Computed values

Within PET-MAD-S 1.6 (machine-learned potential), ThBi (P63/mmc) is found to have a formation enthalpy of -0.71 eV per atom.

Within HSE06+D3(BJ), C7H4Cl2Se (P21/m) is found to have a formation enthalpy of 0.12 eV per atom.

C26H26Br2N2Se3 (P-1) was studied in OFR2 (remark: doubtful: it includes the strain energy of another functional's geometry), where its formation enthalpy equals 0.00 eV per atom.

Within HSE, Ti5Fe (Cmmm, No. 65) is found to have a formation enthalpy of 0.05 eV per atom.

Within rev-vdW-DF2, NbCrPt6 (P4/mmm, No. 123) (remark: doubtful: it includes the strain energy of another functional's geometry) is found to have a formation enthalpy of -0.44 eV per atom.

Hf4GaC3 (P6_3/mmc, No. 194) was studied in r²SCAN, where its formation enthalpy equals -1.06 eV per atom.

Within PET-OMat-S (machine-learned potential), Ti2PdNiSi4 (Pm) is found to have a formation enthalpy of -0.51 eV per atom.

Within MACE-MPA-0 (machine-learned potential), Sc3NbMn4 (Pmmm, No. 47) is found to have a formation enthalpy of 0.01 eV per atom.

Within TM, Ag2Al (C2/c) (remark: doubtful: it includes the strain energy of another functional's geometry) is found to have a formation enthalpy of -0.06 eV per atom.

BaHTeI (P6_3mc, No. 186) was studied in SevenNet-0 (machine-learned potential), where its formation enthalpy equals -1.10 eV per atom.

Within GGA-PBEsol, alpha-tungsten monoboride (I4_1/amd, No. 141) is found to have a formation enthalpy of -0.42 eV per atom. As measured, it has a formation enthalpy of -17 kcal/mol (298 K).

GaAl2BSb4 (Imm2, No. 44) was studied in GGA-PBEsol, where its formation enthalpy equals 0.38 eV per atom.